{"compound": "α-cristobalite SiO2(101) at a hydroxyl coverage of 4.9 nm⁻² (one OH per silanol Si)", "system": "reaction O-GaMe2* + NH2 → O-GaMe(CH2)* + NH3 (hydrogen abstraction by a radical; following O-H* + GaMe3 → O-GaMe2* + CH4; the grafted Ga is bonded to one O and one OH of the surface), 1.63 nm² cell", "method": "HSE06-D3(BJ)//r2SCAN+rVV10", "remark": "not checked against measurements; no other adsorption site was searched", "adsorption energy E_ads of the reactant (negative = exothermic) [eV]": -0.53}
{"compound": "Si(110) with a monolayer of H (one on each outermost Si atom)", "system": "etch step (*Si)(*SiH)2SiH + MeOH(g) → (*Si)(*SiH)2Si(OCH3) + H2(g) (MeOH replacing H), 1.25 nm² cell", "method": "rev-vdW-DF2//r2SCAN+rVV10", "remark": "not checked against measurements", "adsorption energy E_ads before reaction (negative = exothermic) [eV]": -0.21, "reaction energy from separated reactants to separated products [eV]": -0.73, "energy change on forming the adsorbed products from the separated reactants [eV]": -0.78, "desorption energy of the gas-phase product [eV]": 0.05}